DFT results

We ran transition-state theory on rev-vdW-DF2//r2SCAN+rVV10 on the reaction [C4H9S]* + SiH3(NiPr2) → NiPr2* + [C4H9S]SiH3 (SiH3(NiPr2) = (diisopropylamino)silane) at a full inhibitor layer of butanethiol (bound by BuSH → C4H9S* + ½ H2; 6.1 per nm²) on bare W(110) slab (surface cell area 1.48 nm², p = 10 Pa) (remark: not checked against measurements; from a constrained structure, not a true saddle; the final products' energy is unknown; with estimated vibrations) and found that its log10 of the net rate per site in s⁻¹, ignoring competing reactions (150 °C) is -92.4, its log10 of the net rate per site in s⁻¹, ignoring competing reactions (250 °C) is -75.0 and its log10 of the net rate per site in s⁻¹, ignoring competing reactions (350 °C) is -63.2.

When the reaction HfCl4 → HfCl3* + Cl* at a full inhibitor layer of 1,2-ethanedithiol (bound by ethanedithiol + OH* → C2H5S2* + H2O; 3.3 per nm²), less one molecule per cell, on amorphous HfO2 with 6.7 OH per nm² (1.19 nm² cell, gas at 10 Pa) is calculated with transition-state theory on optB88-vdW//r2SCAN+rVV10 (remark: not checked against measurements; from a constrained structure, not a true saddle; one patch of a glass that a learned potential made; the inhibitors move aside, over an unknown barrier; the product can fall back, so it assumes a further step that takes 1 s; the top may be a constrained point on the way into the layer; with estimated vibrations), the log10 of the net rate per site in s⁻¹, ignoring competing reactions (150 °C) is -2.2, the log10 of the net rate per site in s⁻¹, ignoring competing reactions (250 °C) is -2.4 and the log10 of the net rate per site in s⁻¹, ignoring competing reactions (350 °C) is -4.1.

When the reaction [C2F3O2]* + HfCp(NMe2)3 → NMe2* + [C2F3O2]Hf(C5H5)(NMe2)2 (HfCp(NMe2)3 = (cyclopentadienyl)tris(dimethylamido)hafnium) at a full inhibitor layer of CF3COOH (bound by CF3COOH + OH* → C2O2F3* + H2O; 3.4 per nm²), less one molecule per cell, on amorphous SiO₂ with 4.1×10¹⁴ OH/cm² (surface cell area 1.45 nm², p = 10 Pa) is calculated with transition-state theory on r2SCAN+rVV10 (remark: not checked against measurements; one patch of a glass that a learned potential made; the slab has a lower form; with estimated vibrations), the log10 of the net rate per site in s⁻¹, ignoring competing reactions (150 °C) is -13.2, the log10 of the net rate per site in s⁻¹, ignoring competing reactions (250 °C) is -11.4 and the log10 of the net rate per site in s⁻¹, ignoring competing reactions (350 °C) is -10.1.

When the reaction [C4H7O2]* + Hf(NMe2)4 → NMe2* + [C4H7O2]Hf(NMe2)3* (Hf(NMe2)4 = tetrakis(dimethylamido)hafnium) at a full inhibitor layer of butanoic acid (bound by nPrCOOH → C4H7O2* + ½ H2; 6.1 per nm²), less one molecule per cell, on bare Cu(111) slab (surface cell area 1.48 nm², p = 10 Pa) is calculated with transition-state theory on rev-vdW-DF2//r2SCAN+rVV10 (remark: not checked against measurements; a product has no bond to the surface, and might desorb; with estimated vibrations), the log10 of the net rate per site in s⁻¹, ignoring competing reactions (150 °C) is -34.3, the log10 of the net rate per site in s⁻¹, ignoring competing reactions (250 °C) is -28.8 and the log10 of the net rate per site in s⁻¹, ignoring competing reactions (350 °C) is -25.0.